Computed values

| Formula | Symmetry | Case | Method | Remark | Result |
|---|---|---|---|---|---|
| monoclinic hafnia | - | interstitial nitrogen atom (Nᵢ), spin magnetic moments of 1 and 0 μB in charge states -2 and -3, respectively | hybrid DFT (HSE06) | one charge is never the lowest (negative U); the same atoms are lower as another defect; the host also self-traps holes; such energies were too low in their lab check | classical (Franck-Condon) emission energy for radiative hole capture at charge -3 1.28 eV; vertical photoionisation energy for hole release from charge state -2 4.92 eV |
| 4H-silicon carbide | - | oxygen-on-carbon substitution (OC), at the h site of C, total magnetic moment 0 μ_B for q = +2 and 1 μ_B for q = +1 | HISS | such values missed their lab check | vertical emission energy for radiative electron capture at charge state +2 0.62 eV; vertical excitation energy from the defect level to the CBM, initial charge state +1 2.07 eV; classical (Franck-Condon) emission energy for radiative hole capture at charge +1 1.61 eV; vertical photoionisation energy for hole release from charge state +2 3.06 eV |
| alpha-quartz SiO2 | P3221 | vanadium (V, which isn't a vacancy) on Si's site, net spin 0 μB at charge +1 and 1 μB at charge 0 | DD-r2SCAN | such values missed their lab check | vertical emission energy for radiative electron capture at charge state +1 5.37 eV; vertical excitation energy from the defect level to the CBM, initial charge state 0 8.13 eV; classical (Franck-Condon) emission energy for radiative hole capture at charge 0 2.45 eV; vertical photoionisation energy for hole release from charge state +1 5.21 eV |
| beta-Si3N4 | P63/m | Sb on N's site, on the N site with 3 Si neighbours at a mean 1.74 Å, net spin 1 μB at charge -1 and 0 μB at charge -2, in a metastable form at charge -2 | DD-r2SCAN | it has rearranged away from the named sites; one charge is never the lowest (negative U); such values missed their lab check | vertical emission energy for radiative electron capture at charge state -1 0.19 eV; vertical excitation energy from the defect level to the CBM, initial charge state -2 3.38 eV; classical (Franck-Condon) emission energy for radiative hole capture at charge -2 3.57 eV; vertical photoionisation energy for hole release from charge state -1 6.76 eV |
| α-Al2O3 | R-3c | interstitial Co, net spin 0 μB at charge +3 and 1 μB at charge +2, in a metastable form at charge +2 | hybrid DFT (HSE06) | such energies were too low in their lab check | vertical emission energy for radiative electron capture at charge state +3 4.31 eV; vertical excitation energy from the defect level to the CBM, initial charge state +2 7.41 eV; classical (Franck-Condon) emission energy for radiative hole capture at charge +2 0.70 eV; vertical photoionisation energy for hole release from charge state +3 3.80 eV |
| Si (silicon) | - | substitutional copper dopant (CuSi), spin magnetic moments of 1 and 0 μB in charge states 0 and -1, respectively | HISS | the spin is unsure; a lower electronic state was found; such values missed their lab check | vertical emission energy for radiative electron capture at charge state 0 0.28 eV; vertical excitation energy from the defect level to the CBM, initial charge state -1 0.97 eV; classical (Franck-Condon) emission energy for radiative hole capture at charge -1 0.45 eV; vertical photoionisation energy for hole release from charge state 0 1.14 eV |
| HfZrO₄ (HZO) | Pc | yttrium-on-hafnium substitution (YHf), spin magnetic moments of 1 and 0 μB in charge states 0 and -1, respectively | DD-r2SCAN | the same atoms are lower as another defect; such values missed their lab check | vertical emission energy for radiative electron capture at charge state 0 3.99 eV |
| monoclinic ZrO2 | P21/c | Si on Zr's site, net spin 0 μB at charge 0 and 1 μB at charge -1, in a metastable form at charge 0 | hybrid DFT (HSE06) | the host also self-traps holes; such energies were too low in their lab check | classical (Franck-Condon) emission energy for radiative hole capture at charge -1 2.51 eV |
| GaN (gallium nitride) | - | tin-on-gallium substitution neighboring a nitrogen vacancy (SnGa–VN), spin magnetic moments of 0 and 1 μB in charge states +2 and +1, respectively | HISS | such values missed their lab check | vertical emission energy for radiative electron capture at charge state +2 0.31 eV; vertical excitation energy from the defect level to the CBM, initial charge state +1 1.81 eV; classical (Franck-Condon) emission energy for radiative hole capture at charge +1 2.24 eV; vertical photoionisation energy for hole release from charge state +2 3.75 eV |
| wurtzite AlN | P63mc | N on Al's site, net spin 1 μB at charge +3 and 0 μB at charge +2, in a metastable form at charge +2 | hybrid DFT (HSE06) | such energies were too low in their lab check | vertical emission energy for radiative electron capture at charge state +3 4.17 eV; vertical photoionisation energy for hole release from charge state +3 1.43 eV |
| InGaZnO4 | P2/m | Zn on In's site, with its cations ordered, on the In site with 6 O neighbours at a mean 2.19 Å, net spin 2 μB at charge +1 and 1 μB at charge 0 | hybrid DFT (HSE06) | such energies were too low in their lab check | vertical emission energy for radiative electron capture at charge state +1 2.23 eV; vertical photoionisation energy for hole release from charge state +1 0.79 eV |